cubic Cu in Fm-3m, Zn-Cl pair (Zn on Cu's site and Cl on Cu's site), 108-site supercell, pair separation 4.39 Å, lattice-site separation 4.37 Å, 2 common host neighbors by RPBE on rescaled r2SCAN geometries (remark: the same calculation in r2SCAN missed its lab check on indium's pairs in Cu and Ag) → binding energy Eb (positive values indicate an attractive interaction) 0.000 eV
clean NiSi(010) slab (Miller indices referred to the Pnma cell with b shortest), Ta atom (in C8H24N4Ta; bonded to 4 N, and to 2 Ni of the surface) of reacted Ta(NMe2)5 (split into C8H24N4Ta (on Ni and Si) and C2H6N (on Ni and Si)), adsorbate coverage of 0.44 per nm² by r2SCAN on r2SCAN+rVV10 geometries (remark: the thin slab distorts; the surface is metastable, as it has a lower form; other products may be lower) → ground-state partial charge on Ta from Bader analysis 2.22 e, final-state Bader charge of Ta, including the core-hole charge 1.70 e, core-hole-induced increase in the adsorbate's Bader electron count (overestimates CT) 1.17
HfO2/SiO2/Si0.5Ge0.5(001) (channel strained to Si), Si atom (bonded to 4 Si at 2.35 to 2.37 Å; 2.8 Å from the defect's centre; 7.4 Å into the Si0.5Ge0.5 from the Si0.5Ge0.5/SiO2 interface at the channel's upper face) at interstitial H (charge -1; 7.2 Å into the Si0.5Ge0.5 from the Si0.5Ge0.5/SiO2 interface at the channel's upper face) in a stack by DFT-HSE06 (remark: one small model of the interface; the alloy is an ordered stand-in) → q_Si (IAO, ground state) 0.01 e
water attack facilitated by NH3(aq) on the SiN_x model cluster Si(NHSiH3)F2-NHSiH3 with rupture of the Si–N bond, 3 additional explicit water molecules, 1 M etchant, associative mechanism by ωB97M-V/SMD//B3LYP-D4 (remark: this method missed its lab check) → ΔG of the reactant complex vs. separated reactants (25 °C) 27.4 kJ/mol, Gibbs free energy of the first transition state (Si-O bond formation and H transfer) relative to the separated reactants at 25 °C 37.3 kJ/mol, ΔG of the first intermediate (adduct) vs. separated reactants at 25 °C -20.3 kJ/mol, G_rel of the 2nd TS (H transfer, 25 °C, reference: reactants at infinite separation) 8.0 kJ/mol, relative Gibbs energy of the adduct INT2 (25 °C, separated reactants as zero) -1.7 kJ/mol, relative Gibbs energy of intermediate 3 (adduct, 25 °C, separated reactants = 0) 16.1 kJ/mol
AlN with dual cation substitution by In (4.17%) and Lu (4.17%) in the layered-hexagonal (h-BN-type) phase, layers held planar, cell and ions relaxed to zero stress, single Al44In2Lu2N48 SQS cell by DFT (LDA) (remark: not checked against measurements) → total energy relative to the wurtzite structure 195.7 meV per formula unit
polar orthorhombic HfO2 (space group Pca2_1) with 6.25% of the cations replaced by Y and 6.25% by V, cell and ions relaxed to zero stress, single Hf28Y2V2O64 SQS cell by r2SCAN+rVV10 → ECN of O 3.2, mean bond distance of O to its bonded neighbours 2.100 angstrom
a-Ga-Zn-O (cation ratio Ga:Zn = 5:1), O atom (neighbours Ga at 1.90 Å (which has 4 O), Ga at 1.90 Å (5 O), Ga at 2.12 Å (5 O), Zn at 2.14 Å (4 O); 3.09 Å from the defect) at an O vacancy (charge +2; the missing O was bonded to 3 Ga and 1 Zn; nearest metals Ga at 2.1 Å, Ga at 2.3 Å, Ga at 2.8 Å, Zn at 2.9 Å and Ga at 3.1 Å), 1 eV smearing, energy calibration from the experimental ZnO peak position by r2SCAN with half a core hole (remark: such values missed their lab check; a learned potential made the glass; includes a lasting rearrangement of the glass) → O K-edge onset energy (σ = 0.25 Mb) 532.97 eV, centroid energy of the O K-edge absorption spectrum between 528 and 548 eV 539.14 eV, position of the 1st of 2 absorption peaks at the O K edge 534.5 eV, O K-edge XAS peak position (peak 2 of 2) 537.7 eV
interstitial H in the HfSiO4/Si(001) interface region, amorphous HfSiO4 side, 0.2 Å from Si/HfSiO4 interface 1 at the upper Si(001) face, +1 charge state bonded to 1 Si, -1 state to 1 Si by DFT-HSE06 (remark: one site in one model; its rebonding leaves an atom further out short of a bond; not converged with the cell's size; its depth differs with its charge; this method missed its lab check) → effective U for charge state 0 -1.57 eV
AlN, phosphorus substituting for aluminum, net spin moment: 1 μB for charge -1, 0 μB for charge -2 by DFT-HSE06 (remark: one charge is never the lowest (negative U)) → generalized coordinate change ΔQ, charge states -1/-2 1.53 amu^½ Å, largest atom displacement on changing charge state, -1/-2 0.22 angstrom
a Ga dangling bond (backed by three N) with added S near the interface of SiO2 on the polar faces of GaN, 0.7 Å into the GaN from interface 1, the Ga face, (0001), of GaN against SiO2 by DFT-HSE06 (remark: one site in one model; the passivant also bonds to other atoms) → net magnetic moment (spin only) in charge state 0 1 μ_B, shortest bond distance from the S atom, to a neighbouring Ga, charge state 0 2.349 angstrom, IAO atomic charge of S for the defect in charge state 0 0.04 e, largest Hirshfeld-projected spin on any one atom, an S atom, charge state 0 0.67 μ_B
surface reaction CCCH2O_ads → CH2CC_ads + O_ads on single-crystal Ir(100) by harmonic transition-state theory on r2SCAN+rVV10//rev-vdW-DF2 (remark: the same calculation in rev-vdW-DF2 missed its lab check on barriers) → log10(k1/s⁻¹), forward step, T = 200 °C 4.5, log10(k1/s⁻¹), forward step, T = 300 °C 6.1, log10(k1/s⁻¹), forward step, T = 400 °C 7.2, log10 of the reverse rate coefficient in s⁻¹ per surface site at 300 °C, for unit coverages of the reacting species 0.8
SnO2 in P42/mnm, rutile-type structure, in tension along [001], other stresses relaxed by DFT-r2SCAN (remark: past the first instability in r2SCAN) → effective elastic modulus of the slowest sound wave at tensile strain ε = 22.5% 8.3 GPa
hexagonal TaN in P-62m, dissolved Be, Δμi ≤ 0 and vacancy E_f ≥ 0 as the only bounds on the rich limits, no limits from other compounds by PBEsol on r2SCAN geometries (remark: not checked against measurements; may not be converged with the cell's size; this route is in doubt) → Q_int (equilibrium, Ta-rich, from the most stable site) 3.54 eV, Q_int (equilibrium, N-rich, from the most stable site) 6.23 eV
tetragonal polymorph of HfO2 (P42/nmc) with 3.12% of its cation sites taken by Ca and 6.25% by Ta, cell and ions relaxed to zero stress, single Hf29Ta2CaO64 SQS cell by r2SCAN+rVV10 (remark: the tetragonal cell is distorted, and is tetragonal only on average) → ECN of Ta 5.7, mean bond distance of Ta to its bonded neighbours 1.981 angstrom, ECN of Hf 6.8, mean bond distance of Hf to its bonded neighbours 2.138 angstrom, ECN of Ca 7.9, mean bond distance of Ca to its bonded neighbours 2.358 angstrom
gas-phase ligand-exchange TS for WOF4 + In(CH3)3 → WO(CH3)F3 + In(CH3)2F, spin multiplicity 1, reaction step 2/2 by ωB97X-D3(BJ) → r(W–F) of the scissile bond 2.85 angstrom, Mayer bond order of the reaction's scissile W–F bond 0.11, r(In–C) of the scissile bond 3.13 angstrom, Mayer bond order of the reaction's scissile In–C bond 0.09, r(W–C) for the bond made in the reaction 2.14 angstrom, Mayer bond order of the W–C bond formed in the reaction 1.01
hydroxylated (111)-oriented slab of bixbyite Y2O3 with 3.1 bridged OH groups per nm², C atom (in C2H5Zn; bonded to 3 H and C) of the adsorbed product of the step O-H* + ZnEt2 → O-ZnEt* + C2H6, adsorbate coverage of 0.52 per nm² by r2SCAN ΔSCF on r2SCAN+rVV10 geometries (remark: not checked against measurements; the product may have lower forms) → ΔEB(C 1s) versus C bonded to 3 H and C in ZnEt2 vapour -1.43 eV, initial-state part of the C 1s shift (relative to C bonded to 3 H and C in gaseous ZnEt2) -0.49 eV, screening contribution to the C 1s CLS vs. C bonded to 3 H and C in gas-phase diethylzinc -0.94 eV
amorphous indium gallium zinc oxide with an atomic ratio of In:Ga:Zn = 3:2:1, Ga atom (bonded to 5 O; 2.55 Å from the defect) at an O vacancy holding one H (charge +1; as H on metal; the missing O was bonded to 1 In, 1 Ga and 2 Zn; nearest metals In at 2.0 Å, Zn at 2.1 Å, Zn at 2.3 Å, Ga at 2.5 Å and In at 3.6 Å) by LAK on r2SCAN geometries (remark: such values missed their lab check; a learned potential made the glass; includes a lasting rearrangement of the glass) → ⁷¹Ga quadrupole coupling constant (C_Q) -14.8 MHz
Al(CH3)2 adsorbed on Al-terminated RuAl(100) precovered with 14.9 F per nm², 1.07 nm² cell by rev-vdW-DF2 (remark: the surface itself rearranges) → d_Al–C of the adsorbed species 1.95 angstrom, d_C–H of the adsorbed species 1.10 angstrom
amorphous indium gallium zinc oxide with an atomic ratio of In:Ga:Zn = 2:1:1, O atom (bonded to 2 In, 1 Ga and 1 Zn; 3.83 Å from the defect) at an O vacancy (charge 0; the missing O was bonded to 3 In and 1 Zn; nearest metals In at 1.8 Å, Zn at 2.1 Å, In at 2.3 Å, In at 2.3 Å and Ga at 3.3 Å) by DFT-r2SCAN (remark: not checked against measurements; a learned potential made the glass; with the core hole its sign may differ) → initial-state O 1s core-level shift (CLS) from the mean O binding energy in the defect-free film -0.07 eV, initial-state O 1s core-level shift (CLS) from the same atom's binding energy in the pristine structure 0.10 eV
decomposition of adsorbed Hf(NH)Br4 to adsorbed HfBr4 and adsorbed NH on Hf/N-terminated HfN(100) by rev-vdW-DF2 (remark: the saddle has no imaginary mode on a rigid slab; the barrier may be too low, as DFT didn't follow the whole path) → breaking Hf-N bond distance at the TS 3.06 angstrom, net QTAIM charge on the adsorbate in the transition state -1.71 e, ZPE correction to the forward barrier -0.02 eV
amorphous indium gallium zinc oxide with an atomic ratio of In:Ga:Zn = 1:2:1, Zn atom (bonded to 4 O; 3.90 Å from the defect) at interstitial H (charge -1; as a hydroxyl; nearest metals In at 2.5 Å, Zn at 2.6 Å, In at 2.7 Å, In at 2.7 Å and Zn at 2.8 Å) by DFT-r2SCAN (remark: such values missed their lab check; a learned potential made the glass; it may ionize in a larger cell; metals trap two of the electrons, and in HSE06 such forms are almost never as stable as charge +1; includes a lasting rearrangement of the glass) → ⁶⁷Zn quadrupolar coupling constant C_Q 20.9 MHz, quadrupolar asymmetry parameter ηQ 0.83
clean TiN(100), surface Ti atom (bonded to 5 N, and to Cl of the adsorbate; 0.1 Å below the adsorbate-free surface's top heavy atom; one of 4 alike) beside the adsorbed product of the step Si2Cl6 → SiCl3* + SiCl3* (SiCl3 = trichlorosilyl), adsorbate coverage of 0.86 per nm² by r2SCAN ΔSCF on r2SCAN+rVV10 geometries (remark: its lab check passed, but had no case like this; the product may have lower forms) → Ti 2p3/2 binding energy shift relative to the substrate peak 0.21 eV, initial-state Ti 2p3/2 chemical shift referenced to the substrate signal 0.32 eV, final-state contribution to the Ti 2p3/2 core-level shift relative to the substrate peak -0.11 eV
ZrAl3 in I4/mmm, D023 structure, in shear on (010) along [100], other stresses relaxed by DFT-r2SCAN → lowest vibrational frequency of a small supercell strained 24.5% in shear (rigid translations removed, imaginary shown as negative) -0.69 THz
quartz (SiO2) in P3_221, carbon–germanium defect pair (C_Si–Ge_Si), net spin moment: 1 μB for charge -1, 0 μB for charge -2 by DD-r2SCAN (remark: one charge is never the lowest (negative U); the same atoms are lower as another defect; such barriers missed their lab check, and real ones can be far lower) → classical electron trapping barrier from configuration-coordinate potential energy curves, defect charge -1 before capture 0.01 eV, Marcus-theory energy barrier to electron capture, initial charge -1 0.01 eV
SnO2 (P42/mnm) with As on 2.08% of the Sn sites (5.7×10²⁰ cm⁻³), periodic array of neutral dopants, at the undoped r2SCAN lattice, no spin-orbit coupling by TASK on r2SCAN geometries (remark: not checked against measurements) → host-core-aligned shift of the valence band maximum (VBM) with doping 0.002 eV, fraction of spectral weight preserved at the valence band edge 99 %, atom-projected weight of As at the valence band edge EV 0.0 %, change in CBM energy due to doping, with the host atom cores as reference -0.215 eV, spectral weight PKm(k) of the conduction band edge state 92 %, As contribution to the conduction band minimum 5.0 %
SiH3(NiPr2) adsorbed on Si(111), with one Cl on each top Si atom, coverage 0.87 per nm², intact by RPBE-D3//r2SCAN+rVV10 (remark: not checked against measurements; the gap nearly closes, so it's sensitive to the cell and method) → adsorbate binding energy Eb (more negative = stronger binding) -0.40 eV
wurtzite-type ZnO with calcium substituted on 25% of the cation sites, (0001) film, -2% epitaxial strain, one Zn36Ca12O48 SQS supercell by DFT-r2SCAN (remark: not checked against measurements) → basal-plane static dielectric constant at fixed strain 8.22, ε33^S (static) 9.44
γ-InSe (R3m) with N on 6.25% of the Se sites (1.1×10²¹ cm⁻³), bulk layered crystal, periodic array of neutral dopants, site beside 3 In (in its layer's upper half, along z), at the undoped r2SCAN+rVV10 lattice, site symmetry 3m, no spin-orbit coupling by TASK on r2SCAN+rVV10 geometries (remark: not checked against measurements; another form is close in energy, and other methods may prefer it; its carriers are neither clearly free nor bound; the valence band edge is ill-defined) → calculated mean energy of the minority-spin N p level in the gap above the valence band edge 0.24 eV, calculated lower edge of the minority-spin N p in-gap level relative to the valence band maximum 0.09 eV, calculated maximum energy of the minority-spin N p-derived gap states above the VBM 0.35 eV, occupancy of the minority-spin in-gap N p level 0.0 %, percentage of the minority-spin N p in-gap level residing on the N atom 43 %
hydroxylated α-Al2O3(0001) surface with 15.3 bridging OH groups per nm², band of the symmetric C-H stretch of CH3 bonded to N (2 modes per cell) at the reacting site before the step O-H* + O-SiMe2(NMe2)* → (O)2SiMe2* + HNMe2 (earlier: SiMe2(NMe2)2 binds at O-H and loses NMe2 as HNMe2), A_cell = 1.4 nm² by DFT-PBEsol (remark: such values missed their lab check in r2SCAN+rVV10) → intensity-weighted mean harmonic frequency 2869 cm^-1
amorphous Ga-Zn oxide (Ga:Zn = 1:1), O atom (bonded to 1 Ga and 2 Zn; 2.78 Å from the defect) at an O vacancy holding two H (charge +2; as one H on metal and a hydroxyl; the missing O was bonded to 1 Ga and 2 Zn; nearest metals Ga at 1.7 Å, Zn at 2.1 Å, Zn at 2.1 Å, Zn at 2.9 Å and Zn at 3.8 Å) by HSE06 on r2SCAN geometries (remark: such values missed their lab check; a learned potential made the glass) → ¹⁷O quadrupole coupling constant (C_Q) 5.48 MHz
F2/wz-ZnO(10-10), hydroxylated (terminal OH: 3.0 nm⁻², bridging OH: 3.0 nm⁻², H2O: 3.0 nm⁻²), molecular adsorption, coverage 0.75 nm⁻² by r2SCAN+rVV10 (remark: at best metastable, as a reacted form is lower in r2SCAN+rVV10) → shortest H···F hydrogen-bond distance (surface O-H donor) 2.15 angstrom, largest change in F–F bond distance upon adsorption 0.098 angstrom
hydroxylated hexagonal La2O3(0001) surface at a coverage of 10.0 OH nm⁻², surface O atom (bonded to 5 La; 3.3 Å below the adsorbate-free surface's top heavy atom) beside reacted Cl2 (split into 2 × Cl (on La)), adsorbate coverage of 0.83 per nm² by r2SCAN+rVV10 (remark: one of several forms of this termination; the surface is metastable, as it has a lower form; other products may be lower) → smallest bonded O–La distance 2.41 angstrom, largest bond length d(O–La) 3.03 angstrom